Compound, Case, Theory, Remark, Result
adsorbate-free InP(110), "reaction SbH3(g) → SbH2* + H* (dissociative adsorption; SbH2 goes to the In atom and H to the P atom) at two bonded surface atoms (bare In and bare P), A_cell = 1.47 nm²", transition-state theory on HSE06-D3(BJ)//r2SCAN+rVV10, r2SCAN+rVV10 missed its lab check on barriers, "log10 of the reaction rate per free site (s⁻¹) from the gas phase at 1 Torr and 400 °C 1.2; log10 of the reaction rate per free site (s⁻¹) from the gas phase at 1 Torr and 550 °C 1.6; log10 of the reaction rate per free site (s⁻¹) from the gas phase at 1 Torr and 700 °C 1.8; log10 surface reaction rate constant (s⁻¹, from the adsorbed state, 400 °C) 5.5; log10 surface reaction rate constant (s⁻¹, from the adsorbed state, 550 °C) 6.8; log10 surface reaction rate constant (s⁻¹, from the adsorbed state, 700 °C) 7.8"
elementary step SiH3N(C(CH3)(NCH(CH3)2))(CH(CH3)2)* → SiH2N(C(CH3)(NCH(CH3)2))(CH(CH3)2)* + H* over Cu(111), -, optB88-vdW//rev-vdW-DF2, "not checked against measurements; a lower, chelated state may have been missed", ΔE_r (each adsorbed species calculated separately) -0.59 eV